Calculations on the Hᵢ defect in polar orthorhombic hafnia in Pca2₁ (with the pure elements as reservoirs) with HSE06 (remark: a lower state may be missing; not checked against measurements) yield a formation energy with Fermi level in mid gap of 0.41 eV, a most stable charge with Fermi level in mid gap of 1 e, a formation energy with Fermi level at valence band top (charge +1) of -2.63 eV and a formation energy with Fermi level at valence band top (charge -1) of 5.46 eV.

Calculations on the Cu_{Ge} defect in rhombohedral germanium monotelluride (with the pure elements as reservoirs) with HSE06 (remark: not checked against measurements) yield a formation energy with Fermi level in mid gap of -0.44 eV, a most stable charge with Fermi level in mid gap of -1 e and a formation energy with Fermi level at valence band top (charge -1) of -0.07 eV.

Calculations on the Ba_{C} defect in β-silicon carbide (with the pure elements as reservoirs) with r²SCAN with HSE06 band edges (remark: not converged with the cell's size; not checked against measurements) yield a formation energy with Fermi level in mid gap of 10.83 eV and a most stable charge with Fermi level in mid gap of 2 e.

With r²SCAN with HSE06 band edges, we obtain for the Au_{Zr} defect in ferroelectric orthorhombic zirconium dioxide (with the pure elements as reservoirs) (remark: not checked against measurements) a formation energy with Fermi level in mid gap of 11.38 eV and a most stable charge with Fermi level in mid gap of -1 e.

Calculations on the Fᵢ defect in HZO (HfZrO₄) in P1̄ (an ordered alloy, with the pure elements as reservoirs) with HSE06 (remark: a lower state may be missing; not checked against measurements) yield a formation energy with Fermi level in mid gap of -1.13 eV, a most stable charge with Fermi level in mid gap of -1 e and a formation energy with Fermi level at valence band top (charge -1) of 1.59 eV.

Calculations on the C_{O} defect in tungsten(VI) oxide (WO₃) in P2₁/c (on the 4e site with 2 W neighbours at a mean 1.97 Å, with the pure elements as reservoirs) with HSE06 (remark: a lower state may be missing; an unsure finite-size correction; not checked against measurements) yield a formation energy with Fermi level in mid gap of -2.70 eV, a most stable charge with Fermi level in mid gap of 6 e and a formation energy with Fermi level at valence band top (charge +6) of -12.01 eV.

With rev-vdW-DF2 with HSE06 band edges, we obtain for the Znᵢ defect in cuprite copper(I) oxide (with the pure elements as reservoirs) (remark: a lower state may be missing; not checked against measurements) a formation energy with Fermi level in mid gap of 1.81 eV and a most stable charge with Fermi level in mid gap of 0.00 e.

With rev-vdW-DF2 with HSE06 band edges, we obtain for the Sr_{In} defect in indium gallium zinc oxide (ZnInGaO₄) in R3m (with the pure elements as reservoirs) (remark: not checked against measurements) a formation energy with Fermi level in mid gap of -0.64 eV and a most stable charge with Fermi level in mid gap of -1 e.

With HSE06, we obtain for the Cuᵢ defect in α-aluminum oxide (with the pure elements as reservoirs) (remark: a lower state may be missing; not checked against measurements) a formation energy with Fermi level in mid gap of 5.56 eV, a most stable charge with Fermi level in mid gap of 1 e, a formation energy with Fermi level at valence band top (charge +3) of -2.01 eV, a formation energy with Fermi level at valence band top (charge +2) of -1.26 eV, a formation energy with Fermi level at valence band top (charge +1) of 1.51 eV and a formation energy with Fermi level at valence band top (charge -1) of 15.95 eV.

Calculations on W on Cd's site in zinc-blende CdS in F-43m (with the pure elements as reservoirs) with r²SCAN with HSE06 band edges (remark: not checked against measurements) yield a formation energy with Fermi level in mid gap of 2.12 eV and a most stable charge with Fermi level in mid gap of 2 e.

With rev-vdW-DF2 with HSE06 band edges, we obtain for Mo on Ge's site in diamond-cubic Ge in Fd-3m (with the pure elements as reservoirs) (remark: an unsure finite-size correction; not checked against measurements) a formation energy with Fermi level in mid gap of 2.97 eV and a most stable charge with Fermi level in mid gap of 0.00 e.

Calculations on interstitial Si in anatase TiO2 in I41/amd (with the pure elements as reservoirs) with r²SCAN with HSE06 band edges (remark: a lower state may be missing; not checked against measurements) yield a formation energy with Fermi level in mid gap of -7.28 eV and a most stable charge with Fermi level in mid gap of 4 e.